Simulation summary

B3LYP-D4/C-PCM run on first transition state in the aqueous cleavage of the Si-Si bond of Si(OH)3-Si(OH)3 (a cluster model of silicon) by F⁻, 3 further explicit waters, etchant at 1 mol/L, associative path; at this point: Si-F forms finished: length of the Si–Si bond to the leaving group = 2.327 angstrom, magnitude of the imaginary vibrational frequency = 105 1/cm, incipient Si–F bond length = 2.149 angstrom, angle θ between the incipient bond and the bond to the leaving group (LG) = 76 degrees
HSE06 (relaxed in HSE06) run on interstitial oxygen in amorphous indium gallium zinc oxide (In:Ga:Zn = 3:2:1), site in which it sits as a peroxide ion with charge 0, the two O atoms having In neighbours at 2.28, 2.43, 2.49 Å and at 2.14, 2.20, 2.43 Å respectively (remark: a learned potential made the glass; not checked against measurements, and a related check on crystals missed; one site in one model; a lower form of another sort isn't counted) finished: effective electron–electron correlation energy U = -0.66 eV
r2SCAN+rVV10 run on P/Li co-substituted anatase TiO2 with 3 P and 1 Li on the Ti sublattice per 16 f.u., stress-free P1 structure, lowest-energy arrangement identified, parent anatase axes, a ≤ b (remark: this method missed its lab check) finished: soft-mode wavenumber along a = 140 1/cm, b-axis soft-mode frequency = 115 1/cm, polar soft-mode frequency ω_SM along c = 318 1/cm, soft-mode share of the a-axis lattice permittivity = 0.09, soft-mode fraction of the ionic dielectric constant along b = 0.11, proportion of the ionic dielectric response along c arising from the soft phonon = 0.08
PBEsol on HSE06 geometries run on wurtzite gallium nitride, As_N–Mn_Ga center, charge +1, spin 3/2, about Cs symmetry, nucleus: Ga with 4 N at 1.93 to 1.95 Å, 3.29 Å from the atom with the most spin, mean of 2 alike (remark: the sign means little, as η is near 1) finished: nuclear quadrupole coupling constant (NQCC) of gallium-69 = 6.24 MHz
HSE06 run on monoclinic zirconia, Os_Zr center, charge 0, spin 1, about C1 symmetry, nucleus: Os with 6 O at 1.92 to 2.15 Å, part of the defect and with the most spin (remark: transition-metal guests' couplings missed their lab check; the orbital term is left out, and may be large; the isotropic part lacks core polarization; in a test radical the isotropic part was over 25% off the all-electron value) finished: dipolar hyperfine coupling constant T of ¹⁸⁹Os (A_∥ = A_iso + 2T) = 47.6 MHz
HSE06 ΔSCF on r2SCAN geometries run on amorphous multicomponent oxide with In, Ga and Zn cations in a mole ratio of 4:1:1, In atom (neighbours O at 2.09, 2.13, 2.14 and 2.19 Å; H at 1.95 Å; nearest metal In at 3.15 Å; 1.95 Å from the defect) at an O vacancy holding two H (charge +2; as one H on metal and a hydroxyl; the missing O was bonded to 3 In and 1 Zn; nearest metals In at 2.1 Å, In at 2.3 Å, Zn at 2.3 Å, In at 2.6 Å and Ga at 3.3 Å) (remark: not checked against measurements; a learned potential made the glass; without the cell's charged background, about 0.2 eV higher per unit of positive charge) finished: ΔBE(In 3d) relative to the In mean in the defect-free film = 0.40 eV
ωB97M-V on a saddle from the learned potential OrbMol-v2 run on gas-phase oxidative addition TaHCp2 + GeH4 → TaH2(GeH3)Cp2 (remark: not checked against measurements; DFT didn't confirm this saddle; strong spin-orbit coupling is left out) finished: ZPE-uncorrected energy of TS 2 of 2 relative to separated reactants, triplet path = 146.2 kJ/mol
HSE06 on r2SCAN+rVV10 geometries run on polar orthorhombic HfO2 (space group Pca2_1) with 3.12% of the cations replaced by Si and 3.12% by Sn, zero stress, one Hf30SiSnO64 SQS supercell, coherent switching, oxygen moving across the cation planes, Pbcm pathway (remark: not checked against measurements) finished: ΔE_sw (switching barrier) = 209.0 meV per formula unit